{"compound": "low-cristobalite SiO2(101) (single-silanol coverage: 4.9 nm⁻²)", "system": "band of the antisymmetric deformation of CH3 bonded to Si (6 modes per cell) at the reacting site before the step O-SiMe3* + WF6 → O-WF5* + SiMe3F (earlier: SiMe3(NMe2) binds at O-H and loses NMe2 as HNMe2), 1.6 nm² cell", "method": "rev-vdW-DF2", "remark": "such values missed their lab check in r2SCAN+rVV10", "harmonic freq. (intensity-weighted avg.) [cm^-1]": 1414}